DFT results

transition state of the gas-phase protolysis Pt(CH3)2(cod) + (CH3)2NNH2 → Pt(CH3N(CH3)NH)(CH3)(cod) + CH4, singlet path; cod: 1,5-cyclooctadiene
functional: ωB97X-D3(BJ)
H-C distance (forming bond): 1.42 Å
H-C Mayer bond order (forming bond): 0.50

the reactant complex of the gas-phase protolysis TaH3Cp2 + HCl → TaH3CpCl + CpH, singlet
functional: ωB97X-D3(BJ)
H-C distance (bond that the reaction forms): 2.76 Å
H-C Mayer bond order (bond that the reaction forms): 0.00

transition state of the gas-phase protolysis SiH2(CH3)(N(CH3)2) + H2 → SiH3N(CH3)2 + CH4, on the singlet potential energy surface
functional: ωB97X-D3(BJ)
H-C distance (forming bond): 1.38 Å
H-C Mayer bond order (forming bond): 0.36

transition state of the gas-phase protolysis MoCp2Cl2 + HCl → MoCpCl3 + CpH, along the triplet reaction coordinate
functional: ωB97X-D3(BJ)
H-C distance (forming bond): 1.63 Å
H-C Mayer bond order (forming bond): 0.23